First-principles data

Within PBEsol, C_In in wurtzite indium nitride [P6_3mc] (q = +1, C displaced from the lattice site after relaxation) (remark: from a small supercell, whose images affect the defect strongly; the host's gap nearly or wholly closes in this functional) is found to have a C–N bond-stretching force constant k (3 closest N among the neighbours of C and of its original site) of 12.7 eV/Å² and a stretching constant k(C–N) for the 4th nearest N among atoms neighboring C or its starting site of -0.5 eV/Å².